Calculated properties

With r²SCAN, we obtain for near-interface oxygen vacancy in a-Al$_{2}$O$_{3}$/a-InGaZn$_{4}$O$_{7}$ (at a depth of 0.4 Å in amorphous Al$_{2}$O$_{3}$ from interface 2) (remark: one site in one model; shallow levels aren't counted; a nearby site is lower; a lower state of another sort isn't counted; includes a wider rearrangement of the stack; a lower structure may be missing) a stable defect charge from VBM to CBM of amorphous InGaZn$_{4}$O$_{7}$ of 2 e.

With r²SCAN+rVV10, we obtain for a surface O atom (bonded to 5 Al; 2.2 Å below the adsorbate-free surface's top heavy atom; one of 2 alike) beside reacted GaMe3 (split into CH3Ga (on O) and 2 × CH3 (on Al)) on clean α-Al$_{2}$O$_{3}$(0001) slab (areal coverage of 0.73 per square nanometer) (remark: other products may be lower) a shortest O–Al bond length of 1.87 Å and an O-Al bond length (max) of 2.11 Å.

With r²SCAN, we obtain for a pair made of a substitutional S impurity and a substitutional Sb impurity in c-elemental silicon (charge 0, C3v symmetry, atom: the defect's S, with 3 Si as neighbours) (remark: a nearby empty level may soften the modes too much) an Einstein wavenumber ν̃_E in the stiffest direction with the remaining atoms held fixed of 271 cm-1, an Einstein wavenumber along the intermediate principal axis (all other atoms fixed) of 267 cm-1, a ν̃_E (softest axis, all other atoms fixed) of 182 cm-1 and a highest Einstein-mode wavenumber (one atom free, all others fixed, 64-site cell) of 260 cm-1.

Calculations on a pair made of B replacing Si and a Si-on-N antisite in β-trisilicon tetranitride (charge +2, on the N site with 3 Si at 1.73 Å, atom: Si with 2 N at 1.88 to 2.02 Å, 2 Si at 2.22 to 2.32 Å and 1 B at 2.35 Å, part of the defect) with r²SCAN ΔSCF (remark: such values missed their lab check; the frozen core may make Si's shifts 10 to 20% too large) yield an E$_{B}$(Si 2p) − E$_{B}$(Si 2p, perfect crystal) of 0.17 eV, an initial-state Si 2p binding-energy shift with respect to the pristine crystal of 0.84 eV and a final-state contribution to the Si 2p core-level shift relative to the perfect crystal of -0.67 eV.

With rev-vdW-DF2, we obtain for the step from cyclo[C(CHCH)CHCHCHCHCH]* and O* (initial state) to cyclo[C(CHC)CHCHCHCHCH]* and OH* (final state) on the Mo(111) facet (remark: this method missed its lab check) an activation barrier with respect to the separately adsorbed reactants of 0.64 eV.

With PBEsol, we obtain for diffusion of the $\mathrm{Ti_{Ir}}$-$\mathrm{Va_{Ir}}$ complex in fcc iridium (Fm-3m) (path: the lowest for long-range travel) (remark: a rival form or path lies close; this method missed its lab check) a lowest eigenvalue of the saddle-point elastic dipole tensor relative to the orientation-averaged ground state (positive for lattice expansion) of -2.3 eV, an intermediate principal value of the saddle-point elastic dipole tensor relative to the orientation-averaged ground state (positive = expansive) of 5.7 eV and a largest principal value of the saddle-point elastic dipole tensor relative to the orientationally averaged ground-state dipole tensor (positive for lattice expansion) of 20.3 eV.

Calculations on an isolated Rh adatom on Rh(111) with in-surface Ir at a concentration of 1/4 ML with r²SCAN+rVV10 (remark: this method missed its lab check on metal adatoms; the slab's magnetism may be an artefact; the added element's arrangement is assumed) yield an adsorption energy relative to the free atom (negative = bound) of -4.373 eV.

With PBE0-D3(BJ)//ωB97X-D3(BJ), we obtain for the gas-phase reaction SiCl3(CH2CH2CH3) + Si(OH)2(OSiH3)2 → Si(OH)(OSiH3)2(OSiCl2(CH2CH2CH3)) + HCl (second reactant: a molecular model of a geminal silanol; surface modeled: silica) (remark: not checked against measurements; part of the path wasn't followed, so the barrier may be higher) a Δ‡H at 298 K (singlet PES, referenced to separated reactants) of 45.4 kJ mol⁻¹.

Calculations on the reaction SeO$_{2}$Cl(g) + e⁻ → SeOCl⁻(g) + O(g) with r²SCAN-D4//ωB97X-D3(BJ) (remark: not checked against measurements; a ground state's spin is unsure) yield a thermochemical threshold E$_{th}$(0 K) of 0.57 eV.

Calculations on the gas-phase dissociation InCl3(py)⁻ → InCl2(py) + Cl⁻ (py: pyridine) with ωB97M-V//ωB97X-D3(BJ) (remark: not checked against measurements) yield a dissociation energy at 0 K of 1.81 eV.

Calculations on a Ru atom (in a molecule with no bond to the surface; bonded to 10 C) of intact adsorbed (2,4-dimethylpentadienyl)(ethylcyclopentadienyl)ruthenium on α-cristobalite SiO$_{2}$(101) surface with 4.9 single silanol groups per nm² (areal coverage of 0.61 per square nanometer) with PBEsol ΔSCF on r²SCAN+rVV10 geometries (remark: not checked against measurements; less sure for a transition metal in a compound) yield a core-level Ru 3d5/2 binding-energy shift (relative to Ru bonded to 10 C in gaseous Ru(EtCp)(dmpd)) of 0.34 eV.

Calculations on Ir cluster with 4 atoms on Ag(111) (unreacted on the surface) with PBEsol (remark: the same calculation in r2SCAN+rVV10 missed its lab check) yield an energy of the heaped or upright form less the flat-lying form of 1.34 eV.

With HSE06 on r²SCAN geometries, we obtain for an O atom (bonded to 2 In and 2 Zn; to 1 In and 3 Zn without the defect; 2.97 Å from the defect) at an O vacancy holding one H (charge -1; as H on metal; the missing O was bonded to 1 In and 2 Zn; nearest metals Zn at 1.9 Å, Zn at 2.2 Å, In at 2.4 Å, In at 2.8 Å and Zn at 3.1 Å) in In-Ga-Zn oxide (amorphous, 2:1:3 metal atomic ratio) (remark: such values missed their lab check; a learned potential made the glass; it may ionize in a larger cell; metals trap two of the electrons, and in HSE06 such forms are almost never as stable as charge +1; the sign means little, as η is near 1) a ¹⁷O quadrupole coupling constant (C_Q) of 1.72 MHz.

With HSE06 at r²SCAN's lattice, we obtain for a pair made of C replacing O and N replacing O in monoclinic gallium sesquioxide (charge -1, at a 3-fold site of O, C1 but nearly Cs symmetry) a C–N bond length at the defect of 1.550 Å.

With PBEsol, we obtain for the band of the skeletal bend at N bonded to two C and two Ru (mixed with the rock of CH3 bonded to N; symmetric Ru-N stretch of N bonded to two C and two Ru; the highest in wavenumber of 3 such; one mode per cell) at the reacting site before the step NMe2* + H* → HNMe2 (earlier: HNMe2 dissociates at a bond to H) on pristine Ru(0001) slab (in-plane cell area of 1.0 nm²) (remark: such values missed their lab check in r2SCAN+rVV10) a harmonic vibrational frequency of 501 cm-1.

Calculations on an O atom (bonded to 2 In and 1 Ga; 3.11 Å from the defect) at an O vacancy holding one H (charge +1; as H on metal; the missing O was bonded to 4 In; nearest metals In at 2.1 Å, In at 2.2 Å, In at 2.3 Å, Ga at 3.3 Å and In at 3.6 Å) in amorphous In-Ga oxide (In:Ga = 1:2) with r²SCAN (remark: such values missed their lab check; a learned potential made the glass) yield a ¹⁷O quadrupole coupling constant (C_Q) of 5.96 MHz and a quadrupolar asymmetry parameter η$_{Q}$ of 0.89.

Calculations on the aqueous cleavage of the Si-Si bond of Si(SiH3)(OH)2-SiH3 (a cluster model of silicon) by water (helped by F⁻) (3 further explicit waters, etchant at 1 mol/L, associative path) with ωB97M-V/SMD//B3LYP-D4 (remark: this method missed its lab check) yield a free energy of the pre-reaction complex with respect to the isolated reactants at 25 °C of 11.5 kJ mol⁻¹, a free energy of TS1 (Si–O formation with H transfer) relative to the isolated reactants at 25 °C of 70.6 kJ mol⁻¹, a G(first intermediate, adduct) − G(separated reactants) at 25 °C of 63.7 kJ mol⁻¹, a free energy of the second transition state (Si–Si bond breaking) with respect to the isolated reactants at 25 °C of 66.0 kJ mol⁻¹, a relative free energy of the bond-cleaved second intermediate bearing a new group on its center (25 °C, sum of isolated reactants set to zero) of 42.1 kJ mol⁻¹ and a G(TS3, 2 H transfers) − ΣG(isolated reactants) at 25 °C of 43.5 kJ mol⁻¹.

With RPBE, we obtain for a lone Co atom adsorbed on Cu(100) with both in-plane lattice constants expanded by 1.5% (remark: not checked against measurements) a minimum activation energy for surface diffusion by hopping of 0.606 eV and an exchange diffusion barrier with a surface atom of 0.556 eV.

With r²SCAN+rVV10, we obtain for Be-Ti co-doped wurtzite AlN with 12.5% Be and 12.5% Ti on the cation sites (fully relaxed, single Al$_{36}$Be$_{6}$Ti$_{6}$N$_{48}$ SQS) (remark: this method missed its lab check) an ε$_{∞}$,⊥ of 4.85 and a high-frequency dielectric constant parallel to the c axis of 5.20.

With r²SCAN, we obtain for fluorine trapped by the tantalum vacancy in tantalum(III) nitride (TaN) (P-62m) (lowest in energy of the symmetry-distinct Ta sites, F coordination: 3 Ta + 6 N) a q$_{Bader}$(F) of -0.74 e and a F Bader volume of 8.2 Å^3.

With HSE06 on r²SCAN+rVV10 geometries, we obtain for the perovskite phase of CaZrO$_{3}$ ((111) layer biaxially strained by 0%, P21/c space group) (remark: not checked against measurements) a calculated band gap E$_{g}$ of 5.59 eV.

With r²SCAN, we obtain for an O atom (bonded to 3 In; 3.72 Å from the defect) at interstitial H (charge -1; as a hydroxyl; nearest metals In at 2.9 Å, In at 2.9 Å, In at 2.9 Å, In at 3.0 Å and In at 3.0 Å) in am-In$_{2}$O$_{3}$ (remark: such values missed their lab check; a learned potential made the glass; it may ionize in a larger cell; metals trap two of the electrons, and in HSE06 such forms are almost never as stable as charge +1; includes a lasting rearrangement of the glass) a ¹⁷O quadrupole coupling constant (C_Q) of 5.84 MHz and a quadrupolar asymmetry parameter η$_{Q}$ of 0.28.

With PBE0-D3(BJ) on r²SCAN+rVV10 geometries, we obtain for the reaction Si-N + HCl → Si-Cl + H-N of one molecule with one Si-N bond in amorphous hydrogenated silicon carbonitride (a-SiCN:H) containing 39 at.% hydrogen (Si$_{36}$N$_{22}$C$_{28}$H$_{54}$ model) (at one 1.77 Å bond picked for a low transition state, with the attacked Si bonded to 1 H, 1 N and 2 C, and the leaving N to 1 H and 2 Si at angles of 114° and 121° to the bond) (remark: barely checked against measurements; the glass is a bond-switching model; probably about 0.2 eV too low, to judge by coupled cluster on molecules; the highest of 2 saddles; a higher saddle may lie on the way) a transition-state energy relative to the gas-phase molecule and pristine glass of -0.15 eV and an activation energy E$_{a}$ from the lowest-energy pre-reaction state at the bond of 0.24 eV.

With r²SCAN-D4//ωB97X-D3(BJ), we obtain for the gas-phase dipolar dissociation e⁻ + ZrF$_{4}$(PH$_{3}$) → ZrF$_{4}$⁻ + PH$_{3}$⁺ + e⁻ (remark: not checked against measurements) a thermochemical threshold E$_{th}$(0 K) of 9.47 eV.